Computed values

With DFT-HSE06, we obtain for a P_Si substitution at a Si dangling bond backed by two C and one N, near the interface of nitridated SiO₂ on 4H-SiC(112̄0) (site 0.7 Å into 4H-SiC from slab interface 2) (remark: one site in one model; one charge is only metastable; this method missed its lab check) a Fermi level above the 4H-SiC VBM at which charge states +2 and +1 have equal formation energy of -0.29 eV, a Fermi level above the 4H-SiC VBM at which charge states 0 and -1 have equal formation energy of 3.98 eV, a Fermi level above the 4H-SiC VBM at which charge states 0 and -2 have equal formation energy of 3.85 eV and a Fermi level above the 4H-SiC VBM at which charge states -1 and -2 have equal formation energy of 3.71 eV.